Calculated properties

CoFe<sub>2</sub>Si (space group I-4m2) by HSE12 → density of states within about 0.4 eV of the Fermi energy 0.153 states/eV per atom, spin polarization ratio near the Fermi energy 43.16 %, maximum atom-resolved spin moment 3.231 μB
CoTe (cobalt monotelluride) (space group P6<sub>3</sub>/mmc) by PBEsol+SOC → density of states within about 0.4 eV of the Fermi energy 0.895 states/eV per atom